Calculated properties

According to r2SCAN meta-GGA, BrOY (space group Pmmn) has a ΔEf of -3.17 eV atom⁻¹.
According to r2SCAN+rVV10, Bi23MoS6Se30 (space group Cm) has a density ρ of 7.08 g/cm^3, a decomposition energy (negative if stable) of 120 meV per atom and an atomisation energy per atom of 3.08 eV atom⁻¹.
According to PBEsol+DMFT at 1200 K, tetragonal perovskite O3PbV (double counting: following, kelvin: 1200) has a minimum of the magnetic-ion character at the VBM and at the CBM (DMFT, 0 if gapless or if the gap is set by a wide band) of 81 %.
According to r2SCAN meta-GGA, C4TaTi3 (space group C2/m) has a bulk modulus K of 281 GPa.
According to r2SCAN meta-GGA, KN2Nb (space group P212121) has a V/N of 18.5 Å^3/atom.
According to r2SCAN meta-GGA, Ba2O5Sc2 (space group Cmmm) has a V/N of 15.6 Å^3/atom.
At the a search for surface states (r2SCAN) level, As4Mg23N8Sb4Zn (space group Pmm2) shows a theoretical extent of unoccupied surface states into the band gap of 0.00 eV, a theoretical in-gap extent of occupied surface states above the bulk VBM of 0.00 eV and a theoretical total in-gap energy width of surface states of 0.00 eV.
According to vdW-DF-cx, ClEr3O3Se (space group R-3m) has an energy barrier for interlayer sliding of 0.70 meV/Å^2 and an interlayer sliding barrier (at the harder gap if there are two) of 0.70 meV/Å^2.
According to r2SCAN meta-GGA, MnRu3Si2Ti2(113) surface (space group P-4m2) has a surface energy of 2.39 J m-2.
At the DFT (PBEsol) level, Sc2CF (space group I41/amd) shows a specific surface energy of the easiest face in its most favourable termination of 0.76 J m-2.
According to r2SCAN meta-GGA, MnTi2N3 (space group Cm) has a G of 95 GPa and a Young modulus of 248 GPa.
At the HSE06 hybrid DFT level, GaO16Sn11Sr4 (space group P1) shows a theoretical band gap of 1.39 eV.
According to derived from the study of a defect (r2SCAN, against HSE06's band edges), and from the study of self-trapping (r2SCAN, with the carrier's self-interaction removed), HfGeO4 (space group I41/a) has an energy cost of replacing a hole with a proton of -1.14 eV.
At the r2SCAN+rVV10 level, Mg15RuS16 (space group Im-3m) shows a density ρ of 2.95 g/cm^3, a decomposition energy (negative if stable) of 45 meV per atom and an atomisation energy per atom of 4.18 eV atom⁻¹.
At the PBEsol, with faces that a learned potential relaxed and DFT didn't level, InNPd2Zr3 (space group Fd-3m) shows an E_f (5 nm NP, from slabs relaxed by MLIP, not DFT) of -0.789 eV atom⁻¹.
According to a search for hops corrected in HSE06 (with a learned potential, which alone relaxed some or all structures), C2MgO6Sc6 (space group Fm-3m) (ion: Cu, by: interstitial, directions: 1) has a copper interstitial migration energy along the most favorable pathway (HSE06) of 4.63 eV.
According to r2SCAN meta-GGA, La16Ni8O33 (space group I-4) has a ΔEf of -2.94 eV atom⁻¹.
According to r2SCAN meta-GGA, Ruddlesden-Popper IrO4Sr2 has a ΔEf of -2.19 eV atom⁻¹.
According to DFT (PBEsol), AsPTa4W18 (space group P4mm) has a bulk modulus K of 283 GPa.
According to r2SCAN meta-GGA, Au2Hf2N3Ti2 (space group P-3m1) (nonmagnetic calculation) has a density ρ of 12.39 g/cm^3, an atomisation energy per atom of 6.20 eV atom⁻¹ and a density of states at the Fermi energy of 0.669 per eV per atom.
According to r2SCAN meta-GGA, La6AgSb5 (space group Cmcm) has a density ρ of 6.20 g/cm^3, a decomposition energy (negative if stable) of 27 meV per atom, an atomisation energy per atom of 4.56 eV atom⁻¹ and a density of states at the Fermi energy of 0.33 per eV per atom.
At the r2SCAN meta-GGA level, AuErMg (space group P-62m) shows a G of 24 GPa and a Young modulus of 67 GPa.
At the r2SCAN meta-GGA level, Cu9Mg2GaSn4Te16 (space group P-4) shows a bulk modulus K of 49 GPa.
According to G0W0 from r2SCAN (with r2SCAN's spin-orbit coupling added), CdTe has a theoretical direct QP gap minus fundamental QP gap (G_0W_0, SOC included) of 0.00 eV.